Computed values

With PET-OMAD-S (machine-learned potential), we obtain for GaBP2 (P-4m2) (on the lattice of AlBP2) a lowest optical phonon frequency at Γ (imaginary shown as negative) of 162.5 1/cm.
With DFT-PBEsol, we obtain for NaSnIBr2 (P4/mmm) a lowest optical phonon frequency at Γ (imaginary shown as negative) of -61.14 1/cm.
Calculations on Mg3ZnO4 (P4/mmm) with DFT-PBEsol yield a lowest optical phonon frequency at Γ (imaginary shown as negative) of 146.2 1/cm.
With MACE-MPA-0 (machine-learned potential), we obtain for the Ti-Ni-Ag compound TiNi2Ag (Fm-3m) a lowest optical phonon frequency at Γ (imaginary shown as negative) of 145.4 1/cm.
With DFT-PBEsol, we obtain for CuSnP2 (I-42d) a lowest optical phonon frequency at Γ (imaginary shown as negative) of 84.49 1/cm.
Calculations on PtCuAl (F-43m) with PET-OMat-S (machine-learned potential) yield a lowest optical phonon frequency at Γ (imaginary shown as negative) of 157.1 1/cm.
With r2SCAN+D4, we obtain for wurtzite aluminum nitride a lowest optical phonon frequency at Γ (imaginary shown as negative) of 249.7 1/cm, a relative permittivity ε_r (electronic contribution, averaged over directions) of 4.189, a directionally averaged long-wavelength refractive index of 2.047 and a refractive index difference n_e − n_o of 0.047. Experimentally, it has an electronic permittivity of 4.6 and a refractive index of 2.15 (infrared).
With PBE+D3(BJ), we obtain for niobium dioxide (R-3m) a lowest optical phonon frequency at Γ (imaginary shown as negative) of 197.2 1/cm.
Calculations on AuNi2 (Immm) with MACE-MPA-0 (machine-learned potential) yield a lowest optical phonon frequency at Γ (imaginary shown as negative) of 115.2 1/cm.
With DFT-PBE, we obtain for tetragonal barium titanate (under 2.5 GPa pressure) a lowest optical phonon frequency at Γ (imaginary shown as negative) of -130.2 1/cm.
Calculations on FeTeS (Pmn21) (shear strain of +4.5% between the [001] and [100] directions) with DFT-PBEsol yield a lowest optical phonon frequency at Γ (imaginary shown as negative) of 126.5 1/cm.
Calculations on the tungsten molybdenum sulfide WMoS4 (P-6m2) with PBE+D3(BJ) yield a lowest optical phonon frequency at Γ (imaginary shown as negative) of 33.85 1/cm and a relative permittivity ε_r (electronic contribution, averaged over directions) of 12.18.
With WC, we obtain for 2H-silicon carbide (P63mc) (uniaxially strained by -1.5% along [0001]) a lowest optical phonon frequency at Γ (imaginary shown as negative) of 253.1 1/cm.
Calculations on the platinum indium telluride Pt8In2Te (P4/mmm) with MACE-MPA-0 (machine-learned potential) yield a lowest optical phonon frequency at Γ (imaginary shown as negative) of 43.10 1/cm.
Calculations on the indium gallium arsenide In2Ga5As7 (P1) with PET-MAD-S 1.6 (machine-learned potential) yield a lowest optical phonon frequency at Γ (imaginary shown as negative) of 50.78 1/cm.
With PET-OMat-S (machine-learned potential), we obtain for Zn3Na2GeAs4 (C222) a lowest optical phonon frequency at Γ (imaginary shown as negative) of 36.73 1/cm.